Computed values

According to PBE0, rhombohedral Al1 O6 Sc1 Y2 (space group R-3) (+1.6% [0001] uniaxial strain, lateral dimensions fixed) has a calculated band gap Eg of 7.06 eV. According to r²SCAN+rVV10, triclinic ordered Pb2CdO2Br0.5Cl1.5 (space group P1) (biaxial ε∥ = -0.75%, (010) plane) has a unit-cell edge length a of 6.395 Å, a b of 7.036 Å, a unit-cell parameter c of 7.588 Å, a D_calc of 7.159 g/cm^3, an average nearest-neighbour interatomic distance of 2.365 Å and a minimum first-shell distance around O of 2.132 Å. According to r2SCAN meta-GGA, orthorhombic Ba1 Cd3 O4 (space group Cmmm) has a N(E) within ~0.2 eV of EF of 0.075 states/eV per atom. According to MACE-MPA-0 (machine-learned potential), MgCd3Zn2O6 (space group Cm) (remark: without LO-TO splitting) has an ω_max(Γ) of 550 cm⁻¹. At the DFT-LDA level, tetragonal Ir1 Sc1 Si3 (space group I4mm) shows a N(E) within ~0.2 eV of EF of 0.331 states/eV per atom. At the HSE06 hybrid DFT level, ZnMn2TiO6 (space group R3) (+1.5% biaxial strain in the (0001) plane) shows a mh* (harmonic average over directions) of 2.908 m_e, a largest local spin magnetic moment μ_spin of 4.343 Bohr magnetons, a total energy per atom referenced to zero strain of 5.614 meV atom⁻¹ and a mean biaxial stress (tension positive) of 5.803 GPa. According to MN12-SX, rhombohedral Al2 Mg1 O6 Si1 (space group R-3) has a calculated band gap Eg of 8.07 eV. At the PET-OMAD-S+D3(BJ) (machine-learned potential) level, monoclinic C4H7BrINS2 (space group Cc) (under an applied pressure of 12 GPa) shows a minimum optical phonon frequency ω_min at the Γ point (imaginary modes negative) of 62.50 cm⁻¹. According to r2SCAN meta-GGA, ZrTi2Pd5 (space group Imm2) has a formation energy of -0.67 eV/atom. According to vdW-DF-C09, Pb2TiSnO6 (space group P4/mmm) (remark: doubtful) has a mh* (harmonic average over directions) of 0.480 m_e. At the LC-ωPBE level, monoclinic Fe3 Hf1 Sb2 Ti1 (space group Cm) (chemically ordered, Cm) shows a calculated band gap Eg of 5.95 eV. At the SCAN level, monoclinic ordered MgS0.25Se0.5Te0.25 (space group C2) (remark: doubtful: it includes the strain energy of another functional's geometry) shows a formation energy of -1.36 eV/atom. According to r2SCAN meta-GGA, hexagonal Pt2 Si3 (space group P63/mmc) (-0.5% uniaxial strain parallel to [11-20]) has a cell volume per atom of 15.9 Å³ per atom. At the HSEsol level, tetragonal Cr2 Ge2 Sc1 (space group I4/mmm) shows a magnetic moment per atom of 0.00 Bohr magnetons per atom. According to r2SCAN meta-GGA, HfTaIr6 (space group Fm-3m) has a formation energy of -0.83 eV/atom. At the SevenNet-0 (machine-learned potential) level, hexagonal S1 Ti3 (space group P6322) (with the lattice vectors of Zr3S) (remark: doubtful: it relaxed to a cell whose proportions differ from the given one's by over 8%) shows an elastic stiffness c44 of 21.26 GPa, a Poisson's ratio νH in the Hill approximation of 0.250, a longitudinal sound velocity vl (polycrystalline) of 3.914 km s⁻¹, an isotropic aggregate VS of 2.259 km s⁻¹ and a ΘD (elastic) of 266.4 K. According to WC, tetragonal In1 Mn1 Rh2 (space group P4/mmm) (biaxial ε∥ = +1%, (001) plane) has a N(E) within ~0.2 eV of EF of 0.741 states/eV per atom, an average Fermi velocity of 2.339 10⁵ m/s, a spin polarisation of the electronic states near the Fermi level of 67.24 % and a largest local spin magnetic moment μ_spin of 3.671 Bohr magnetons. According to r2SCAN meta-GGA, rhombohedral Bi1 Cl6 V1 (space group R-3) (-2% uniaxial strain parallel to [0001]) has a unit-cell edge length a of 6.379 Å, a unit-cell parameter c of 16.98 Å, a D_calc of 3.934 g/cm^3, an average nearest-neighbour interatomic distance of 2.429 Å, a minimum first-shell distance around Bi of 2.735 Å and a largest Bi–ligand distance in the first coordination shell of 2.735 Å. At the optB88-vdW level, Nb3W2Mo2 (space group R-3m) shows a N(E) within ~0.2 eV of EF of 0.525 states/eV per atom. According to TM, monoclinic Co4 Fe1 Ga1 (space group C2/m) (remark: doubtful: it includes the strain energy of another functional's geometry) has a formation energy of -0.13 eV/atom. According to DFT-LDA, cubic CaVO3 (space group Pm-3m) has a N(E) within ~0.2 eV of EF of 0.306 states/eV per atom and a spin polarisation of the electronic states near the Fermi level of 5.53 %. According to r2SCAN meta-GGA, CuSO4 (space group I-4) has a formation energy of -1.24 eV/atom. In the lab, CuSO4 (orthorhombic, Pnma) shows a formation enthalpy of -769.9 kJ/mol (298 K). At the PET-OMat-S (machine-learned potential) level, hexagonal Ba1 Rh3 Zn2 (space group P6/mmm) shows an elastic stiffness c44 of 48.90 GPa, a Poisson's ratio νH in the Hill approximation of 0.308, a longitudinal sound velocity vl (polycrystalline) of 4.397 km s⁻¹, an isotropic aggregate VS of 2.315 km s⁻¹ and a ΘD (elastic) of 290.5 K. At the MACE-MPA-0+D3(BJ) (machine-learned potential) level, orthorhombic Bi1 O1 S2 Sb1 (space group Cmc21) shows a formation energy of -0.77 eV/atom.